Simulation summary

DD-PBE0 on HSE06 geometries run on wurtzite GaN in P63mc, F on N's site next to Fe on Ga's site, charge +1, spin 2, about Cs symmetry, nucleus: Ga with 4 N at 1.94 to 1.95 Å, 3.01 Å from the atom with the most spin, mean of 2 alike (remark: the isotropic part lacks core polarization) finished: A_iso(⁶⁹Ga) = 9.20 MHz, axial hyperfine coupling constant b of ⁶⁹Ga (with A∥ = a + 2b) = 0.92 MHz